Computed values

r²SCAN+D3(BJ) gives a two-dimensional structure of monoclinic HfSSe (space group P2_1/m, no. 11) (N = 2 layers) an optical absorption of the free-standing film at λ = 589 nm of 9.315 % and an optical absorption of the free-standing film at λ = 193 nm of 25.59 %.
N12 predicts that a Hg_Li center in monoclinic LiYW2O8 (space group P2/c, no. 13) (substituted fraction x = 1/4) has a total magnetization of the cell of 0.934 μ_B and a maximum spin magnetic moment on a single atom of 0.269 μ_B.
r2SCAN meta-GGA predicts that the (100) surface of MgZn2Te3 (space group I-4m2) (4.4 Å film) has a VBM depth below vacuum of 5.78 eV.
r2SCAN meta-GGA predicts that the (0001) surface of Ir (space group P63/mmc) (11.1 Å film) has an average nearest-neighbor distance of 2.698 Å, a slab thickness between the outermost nuclei of 8.799 Å and a shortest interatomic distance of 2.694 Å.
DFT (PBEsol) gives the (001) surface of Ag2TeO3 (space group P21/c) (3.6 Å film) a VBM depth below vacuum of 4.66 eV.
HSE06 hybrid DFT gives a P_N center (site 5 of 8) in monoclinic YSc3Al4N8 (space group Cm, no. 8) (12.5% P-doped) a calculated largest energy gap near the Fermi level of 2.333 eV and a calculated E_LUMO − E_HOMO of 2.333 eV.
DFT (PBEsol) gives rhombohedral TiTaNb2C3(11-20) surface (space group R3m, no. 160) (slab thickness = 4.7 Å) a WF of 3.81 eV.
DFT (PBEsol) gives a neutral Vac_Cu center (6-fold site) in tetragonal YCu6Ge2 (space group P4/mmm, no. 123) (36-atom cell, chemical potentials of the pure elements) a formation energy of 0.79 eV.
AM05 predicts that cubic ordered PbSi0.5Ge0.5O3 (space group Fm-3m, no. 225) has a directional harmonic mean hole mass ⟨1/mh*⟩⁻¹ of 0.471 m₀, an arithmetic mean of the Voigt and Reuss shear moduli of 125.4 GPa, a polycrystalline Young's modulus (Hill) of 312.3 GPa, a frequency of the highest optical mode at Γ in the computed cell of 768.7 cm^-1, a ν_VRH of 0.245 and a longitudinal sound velocity vl (polycrystalline) of 6.255 km s⁻¹.
r2SCAN meta-GGA predicts that orthorhombic Cu2ZnGeSe3Te (space group Amm2, no. 38) has a density ρ of 5.650 g/cm^3, an average nearest-neighbor distance of 2.436 Å, a lattice parameter a of 8.105 Å, a lattice parameter b of 8.021 Å, a unit-cell edge length c of 11.39 Å and a mean bond length at the Zn site for 4-fold coordination of 2.530 Å.
MN12-L predicts that TaAg (space group Pm-3m) has a R at 589 nm of 56.01 %, a n(589 nm) of 2.413, an optical constant k at λ = 589 nm of 3.209, a n(193 nm) of 2.115 and an optical constant k at λ = 193 nm of 2.149.
HSE06 hybrid DFT gives a neutral Vac_C center (site 1 of 5) in triclinic ordered Ta0.5Nb0.5C (space group P-1, no. 2) (32-atom cell, chemical potentials of the pure elements) (remark: doubtful: it includes the strain energy of another functional's geometry) a formation energy of 0.42 eV.